First-principles data

w-AlN with 6.25% O on the anion sublattice and 2.08% compensating vacancies on the cation sublattice, (0001) film at -3% biaxial strain, Al47N45O3 cell, single domain; DFT-LDA (remark: the same calculation in r2SCAN+rVV10 missed its lab check); piezoelectric constant d33,f of a clamped film (along its normal): 2.52 pm/V
a single P adatom on Ni(111); RPBE; distance to the nearest Ni atom (at the easiest hop's saddle): 2.11 Å; height above the clean surface's outermost atom (at the easiest hop's saddle): 1.54 Å; Bader charge (at the easiest hop's saddle): -0.16 e; magnitude of its Hirshfeld spin moment (at the easiest hop's saddle): 0.02 μB
polar orthorhombic (Pca21) ZrO2 with Si on 6.25% of the cation sites, clamped to the polar phase's (001) plane at 0% biaxial strain, in its own lowest orientation, one quasi-random Zr30Si2O64 cell; r2SCAN+rVV10; effective coordination number of Si: 4.8; mean bond length of Si: 1.733 Å; effective coordination number of Zr: 6.4; mean bond length of Zr: 2.131 Å; effective coordination number of O: 3.0; mean bond length of O: 2.082 Å
reaction Ru(CH2CHCHCH2)(PhEt)(g) + 16 O2(g) → Ru(s) + 12 CO2(g) + 8 H2O(g), PhEt: ethylbenzene; r2SCAN+rVV10//rev-vdW-DF2 (remark: this method missed its lab check, putting depositions too far uphill); electronic reaction energy: -66.20 eV; reaction free energy with each gas at 1 bar (200 °C): -67.54 eV; reaction free energy with each gas at 1 bar (300 °C): -67.90 eV; reaction free energy with each gas at 1 bar (400 °C): -68.28 eV
amorphous InGaZnO_x (In/Ga/Zn molar ratio 10/1/1), O atom (bonded to 3 In and 1 Zn; 2.84 Å from the defect) at interstitial H (charge +1; as a hydroxyl; nearest metals Zn at 2.4 Å, In at 2.6 Å, Ga at 2.6 Å, In at 2.7 Å and In at 2.8 Å); r2SCAN meta-GGA (remark: such values missed their lab check; a learned potential made the glass); quadrupole coupling C_Q of ¹⁷O: -1.25 MHz; field-gradient asymmetry η: 0.41
OH-terminated wz-CoO(0001), 5.7 bridge-bonded OH per nm², a model for cobalt's native oxide, reaction C5H7O2* + H2 → Hacac + H* at a full inhibitor layer of acetylacetone (enol) (bound by Hacac + OH* → C5H7O2* + H2O; 2.8 per nm²), in-plane cell area 1.40 nm²; HSE06-D3(BJ)//r2SCAN+rVV10 (remark: r2SCAN+rVV10 missed its lab check on layers' densities and losses); reaction energy (from the separated reactants to the adsorbed products): 1.09 eV; reaction energy (from the separated reactants to the separated products): 1.77 eV; reaction energy (from the separated reactants to the separated products, with the surface annealed): 1.68 eV; desorption energy of the gaseous product: 0.69 eV
amorphous Ga2O3, O vacancy holding one H (charge 0; as H on metal; the missing O was bonded to 3 Ga; nearest metals Ga at 1.7 Å, Ga at 1.8 Å, Ga at 2.1 Å, Ga at 3.4 Å and Ga at 3.4 Å); HSE06 on r2SCAN geometries (remark: not checked against measurements; a learned potential made the glass; this form is never the stable one in HSE06); standard deviation of the whole ESR pattern from In, Ga and H hyperfine splittings: 103.7 mT; standard deviation of the whole ESR pattern from In, Ga and H hyperfine splittings (without the nucleus that adds most): 27.5 mT; participation ratio of the spin (as a share of a cell of about 180 atoms): 0.034
tetragonal (P42/nmc) Hf0.5Zr0.5O2 with La on 3.12% of the cation sites and Ta on 3.12% of the cation sites, stress-free, one quasi-random Hf15Zr15LaTaO64 cell; r2SCAN+rVV10 (remark: this method missed its lab check; functionals disagree widely); mean static permittivity (at fixed strain): 65.8; lowest principal static permittivity (at fixed strain): 18.7; middle principal static permittivity (at fixed strain): 79.3; highest principal static permittivity (at fixed strain): 99.4
amorphous In-Ga-Zn oxide (In:Ga:Zn = 1:2:1), O atom (bonded to 2 In and 1 Ga; to 1 In, 1 Ga and 1 Zn without the defect; 2.55 Å from the defect) at interstitial H (charge -1; as H on metal; nearest metals Zn at 1.6 Å, Ga at 1.8 Å, In at 3.1 Å, Ga at 3.2 Å and Ga at 3.2 Å); r2SCAN meta-GGA (remark: such values missed their lab check; a learned potential made the glass; usually not the lowest form at this charge); quadrupole coupling C_Q of ¹⁷O: 5.81 MHz; field-gradient asymmetry η: 0.19
amorphous HfO2 bearing 6.7 OH groups per square nanometer, C atom (bonded to 3 H and C; one of 2 alike) of intact adsorbed AlMe2(OiPr), surface concentration Γ = 0.84 nm⁻²; r2SCAN ΔSCF on r2SCAN+rVV10 geometries (remark: its lab check passed, but had no case like this; one small patch, and a learned potential made the glass); core-level C 1s binding energy (from the vacuum level of the adsorbate-free surface, calibrated to one measured line): 289.22 eV
amorphous In-Ga-Zn oxide (In:Ga:Zn = 2:3:1), Ga atom (bonded to 4 O; 3.73 Å from the defect) at an O vacancy holding two H (charge 0; as two H on metals; the missing O was bonded to 2 In, 1 Ga and 1 Zn; nearest metals In at 1.8 Å, Ga at 2.1 Å, Zn at 2.4 Å, In at 2.4 Å and In at 3.4 Å); r2SCAN meta-GGA (remark: not checked against measurements; a learned potential made the glass; with the core hole its sign may differ); initial-state Ga 1s binding-energy shift (relative to its element's mean in the defect-free film): -0.20 eV; initial-state Ga 1s binding-energy shift (relative to the same atom without the defect): -0.03 eV
reaction Co(Me-amd)2* → Co(Me-amd)* + Me-amd* on Al/Co-terminated CoAl(110), Me-amd: N,N'-dimethylacetamidinate; RPBE//rev-vdW-DF2 (remark: DFT didn't follow the whole path); activation barrier from the adsorbed reactant: 0.21 eV; energy of the transition state relative to the gas-phase reactant: -0.50 eV
amorphous indium-zinc oxide (1:5 In:Zn), Zn atom (bonded to 4 O; to 5 O without the defect; 2.65 Å from the defect) at interstitial H (charge -1; as a hydroxyl; nearest metals Zn at 2.4 Å, Zn at 2.5 Å, Zn at 2.5 Å, Zn at 2.6 Å and Zn at 2.7 Å); LAK on r2SCAN geometries (remark: such values missed their lab check; a learned potential made the glass; metals trap two of the electrons, and in HSE06 such forms are almost never as stable as charge +1; includes a lasting rearrangement of the glass); quadrupole coupling C_Q of ⁶⁷Zn: 17.1 MHz
CuAu-ordered Ga0.5Al0.5As, ruthenium interstitial defect, alloy with ordered site occupancies; HSE06 hybrid DFT (remark: a lower state may be missing; less sure for a partly filled d or f shell; this method missed its lab check); transition level above valence band (+2/+1): 0.37 eV; transition level below conduction band (+2/+1): 1.48 eV; transition level above valence band (+1/0): 0.77 eV; transition level below conduction band (+1/0): 1.07 eV
O-vacancy defect near the interface of an amorphous HfO2 film on amorphous In3GaZn2O8, 5.5 Å from interface 2 in a-In3GaZn2O8, coordinated by 1 Ga, 1 In and 1 Zn; HISS (remark: one site in one model; one charge is only metastable; the glass itself may hold the carrier; a nearby site is lower; a lower state of another sort isn't counted; not converged with the cell's size; a lower structure may be missing; the same calculation in HSE06 missed its lab check); transition level above valence band of amorphous In3GaZn2O8 (+2/+1): 3.41 eV
low-density a-InGaZnO4 model with ρ = 4.75 g·cm⁻³, O atom (bonded to 2 Ga and 1 Zn; 3.61 Å from the defect) at an O vacancy holding one H (charge -1; as H on metal; the missing O was bonded to 2 In and 1 Zn; nearest metals In at 2.1 Å, In at 2.1 Å, Zn at 2.2 Å, Zn at 2.7 Å and Zn at 3.6 Å); r2SCAN meta-GGA (remark: not checked against measurements; a learned potential made the glass; metals trap two of the electrons, and in HSE06 such forms are almost never as stable as charge +1; without the cell's charged background, about 0.2 eV higher per unit of positive charge; with the core hole its sign may differ); initial-state O 1s binding-energy shift (relative to its element's mean in the defect-free film): -0.18 eV; initial-state O 1s binding-energy shift (relative to the same atom without the defect): 0.10 eV
second intermediate in the aqueous cleavage of the Si-N bond of Si(NH2)3-NHSi(OH)3 (a cluster model of silicon nitride) by water, 3 further explicit waters, in pure water, associative path; at this point: adduct; B3LYP-D4/C-PCM; Si-N distance (bond to the leaving group): 2.012 Å; Si-O distance (new bond): 1.669 Å; angle between the new bond and the bond to the leaving group: 92 degrees
Mn solute atom at the [001] symmetric tilt Σ5 (210) grain boundary in face-centred cubic Rh, areal solute density 1/0.81 nm⁻²; r2SCAN meta-GGA (remark: not checked against measurements; the host has moments that may be an artifact); free-surface segregation energy from a substitutional site in bulk Rh (negative if bound) (solute at its most stable site on either fracture surface): -0.60 eV
monoclinic (P21/c) HfO2 with Gd on 12.5% of the cation sites and compensating vacancies on 3.12% of the O sites, clamped to the polar phase's (001) plane at -2% biaxial strain, in its own lowest orientation, one quasi-random Hf28Gd4O62 cell; r2SCAN+rVV10; mean Born effective charge of Gd: 3.98 e; mean Born effective charge of Hf: 5.09 e; mean Born effective charge of O: -2.56 e
Lu2Ni2In (P4/mbm), r2SCAN structure; r2SCAN meta-GGA; product ρλ of resistivity and mean free path (constant mean free path, along a): 17.8 ×10⁻¹⁶ Ω m²; product ρλ of resistivity and mean free path (constant mean free path, along c): 12.5 ×10⁻¹⁶ Ω m²; product ρλ of resistivity and mean free path (constant mean free path, from the conductivity's mean over directions): 15.6 ×10⁻¹⁶ Ω m²
amorphous gallium-zinc oxide (5:1 Ga:Zn), Ga atom (bonded to 4 O; 3.57 Å from the defect) at interstitial H (charge +1; as a hydroxyl; nearest metals Ga at 2.3 Å, Ga at 2.4 Å, Zn at 2.4 Å, Ga at 2.7 Å and Ga at 2.8 Å); LAK on r2SCAN geometries (remark: such values missed their lab check; a learned potential made the glass; the sign means little, as η is near 1); quadrupole coupling C_Q of ⁷¹Ga: -13.2 MHz
GaN, magnesium-on-gallium substitution next to a nitrogen vacancy defect, most favourable atomic arrangement for each defect charge; HSE06 hybrid DFT (remark: not checked against measurements); lowest principal value of the elastic dipole (positive if it expands the crystal) (charge 0): 0.6 eV; middle principal value of the elastic dipole (positive if it expands the crystal) (charge 0): 0.6 eV; highest principal value of the elastic dipole (positive if it expands the crystal) (charge 0): 0.9 eV
clean NiSi(010) (Pnma setting, b the shortest axis), S atom (bonded to C, and to Si and Ni of the surface) of intact adsorbed COS, surface concentration Γ = 0.89 nm⁻²; r2SCAN+rVV10 (remark: the thin slab distorts; the surface is metastable, as it has a lower form); bond length S-C: 1.75 Å; bond length S-Si (to the surface): 2.33 Å; bond length S-Ni (to the surface): 2.40 Å; height above the adsorbate-free surface's top heavy atom: 1.9 Å
ZrO2(-111) (monoclinic, fluorinated surface, 18.0 F/nm²), reaction Zr* + F* + HCOOH(g) → Zr(HCOO)* + HF(g) at a top Zr atom (originally bonded to already come out onto the surface, 6.4 Å from its site, and has 6 F), with surface reconstruction, 1.33 nm² surface cell; ωB97M-V//r2SCAN+rVV10 (remark: not checked against measurements; includes a rearrangement of the surface; the surface has many rebuilt forms, and lower ones may exist; the surface is metastable, as it has a lower form); reaction energy of the ligand's uptake: -0.49 eV